Calculated properties

Q: What does r2SCAN meta-GGA give for a (10-10) slab of B4AsP3 (space group No. 156) (remark: may be polar)?
A: The E_surf is 1.90 J m-2.